With r²SCAN, we obtain for δ-WN a magnetic moment of 0.0 μB per atom.

Calculations on LuAl in Pm-3m with r²SCAN yield a magnetic moment of 0.0 μB per atom.

Calculations on InHfTe in P4/nmm, tetragonal with r²SCAN yield a magnetic moment of 0.0 μB per atom.

Calculations on NiAs-type VTe in P6_3/mmc, hexagonal with r2SCAN+rVV10 yield a magnetic moment of 0.0 μB per atom.